DFT results

Compound, Method, Remark, 0 K bond dissociation energy [eV]
FeF₂(CO)₂ → FeF(CO)₂ + F (gas phase), B2GP-PLYP-D3(BJ)//ωB97X-D3(BJ), not checked against measurements; a ground state's spin is unsure; spin-contaminated, 4.76